Simulation summary

AgCoRuF6 (P-31c) was studied in r²SCAN+U, where its conduction-band effective mass equals 17.00 mₑ.

C4H11N9O8 (P-1) was studied in HSE, where its computed band gap Eg equals 3.19 eV.